LDA predicts that VTl3Se2S2 (#42) (remark: doubtful: it includes the strain energy of another functional's geometry) has a ΔE_mix vs. I-43m Tl3VSe4 and I-43m Tl3VS4 of -2.143 meV per atom.